First-principles data

formula & symmetry & method & remark & mixing enthalpy with respect to I4/mcm TaSn2 and I4/mcm TaAl2 [meV per atom] \\
\hline
intermetallic Ta2AlSn3 & Fmm2 & PET-OMat-S (machine-learned potential) & doubtful: the cell and its end members may not have kept one structure & 54.26 \\